DFT results

transition-state theory on r2SCAN+rVV10 (no better than guessing on published processes) gives the initial uptake of RuO4 after the inhibitor bis(dimethylamino)dimethylsilane (100 Pa; a full layer wherever it stays) on bare Cu(111) surface versus a methylated amorphous SiO2 surface used to model SiOCH, with 2.8 Si-CH3 and 1.4 OH per nm² (10 Pa precursor partial pressure) (remark: this method missed its lab check on sticking probabilities; first steps on ideal surfaces, not a film's selectivity; one patch of a glass that a learned potential made; the slab may have a lower form; this approach missed its lab check on selectivity; uptake on Cu(111) may be too high; uptake on SiOCH may be too low) a lg of the substrate-to-substrate uptake rate ratio, Cu(111) divided by SiOCH, T = 150 °C of 1.0.